DFT results

Crystal	Space group	System	Functional	Remark	Result
interstitial F transport along the Σ3 (111)[1-10] symmetric tilt grain boundary of CsCl-prototype RhAl	-	-	RPBE	not checked against measurements	activation energy for migration along [1-10] 0.95 eV; activation energy for migration along [11-2] 0.95 eV; lowest-direction migration energy relative to bulk 0.41 eV; migration barrier in the easiest direction minus the bulk's, plus the segregation energy -1.45 eV
the gas-phase oxidative addition NbCp(CO)3 + SiH2Cl2 → NbH(SiHCl2)Cp(CO)3	-	-	transition-state theory with Eckart tunneling on ωB97M-V//ωB97X-D3(BJ)	this method missed its lab check on rates; in ωB97M-V at 300 °C it's limited by collisions, so only an upper bound; overstated, as the saddle lies below the reactants; may be far slower at low pressure	log10 k_HPL at 100 °C (k in cm³/molecule/s) -9.6; log10 k_HPL at 200 °C (k in cm³/molecule/s) -9.5; log10 k_HPL at 300 °C (k in cm³/molecule/s) -9.5; log10 k_HPL at 400 °C (k in cm³/molecule/s) -9.5
Mo3Al	Pm-3n	Mg migration by the vacancy mechanism, on Mo's site, paired with a vacancy of Mo	RPBE on r2SCAN geometries	the same calculation in r2SCAN missed its lab check; an upper bound	activation energy of diffusion at a fixed vacancy concentration 2.57 eV
diffusion of the interstitial C along the coincidence interface of tetragonal WSi2(110) with Ta-terminated WC-type TaN(0001)	-	surface cell ratio 4:9, misorientation 0.2°, ε1 = 3.1% and ε2 = 2.3% in TaN	RPBE	the same calculation in r2SCAN missed its lab check; an idealized interface	segregation energy of the defect from the WSi2 lattice interior (negative = trapped at the boundary) -4.03 eV
the third transition state in the aqueous cleavage of the Si-N bond of SiF3-N(SiH3)2 (a cluster model of silicon nitride) by H3PO4	-	4 further explicit waters, etchant at 1 mol/L, associative path; at this point: Si-N breaks	B3LYP-D4/C-PCM	-	Si–N(leaving group) distance 2.438 angstrom; imaginary frequency (absolute value) 202 cm^-1
(110) face of rutile TiO2 without adsorbates	-	etch step *Ti + *OH + HF(g) → *Ti-F + H2O(g) (HF turning OH into H2O; once the site has reacted with 1 HF), simulation cell with a 1.15 nm² cross-section parallel to the surface	r2SCAN+rVV10	not checked against measurements; no saddle was found; sensitive to the slab's thickness	forward activation energy, relative to the initial state (IS) 0.00 eV
H_i in a-In-Ti-O (In:Ti = 5:1)	-	number of atoms: 155, sample index: 3	HSE06 (relaxed in HSE06) + transition-state theory with r2SCAN prefactors	a learned potential made the glass; the activation energy is too high, to judge by measurements on In-Ga-Zn oxides	activation energy of the defect diffusion coefficient, charge +1, 100–400 °C 1.29 eV; log10 D0 (cm²/s), q = +1, 100–400 °C -1.9
Hf-doped GaAs (F-43m, 6.9×10²⁰ cm⁻³, 3.12% of Ga sites substituted)	-	regularly spaced neutral dopants, constrained to the pristine r2SCAN cell, no SO coupling	LAK on r2SCAN geometries	not checked against measurements	total magnetization per dopant atom 1 μ_B; site-projected magnetic moment of Hf 0.46 μ_B; magnetic moment on the atoms neighboring Hf -0.05 μ_B